First-principles data

* hexagonal AlN in P6₃mc, decohesion at a (101̄0) layer of selenium atoms substituting for nitrogen, wurtzite structure, 1.62 Se per nm² or 1 per 4 primitive cells of the plane, neutral cell, cut between atomic planes 1.79 Å apart, with Al and N outermost on both sides: r2SCAN+rVV10 on r2SCAN geometries (remark: not checked against measurements) change in work of separation per Se solute atom vs. the undoped crystal, without surface relaxation -4.00 eV, maximum traction under rigid separation (estimated at the r2SCAN peak-traction opening) 40.5 GPa, relative change in peak traction compared with the pure crystal, estimated at the r2SCAN peak opening -10.7 %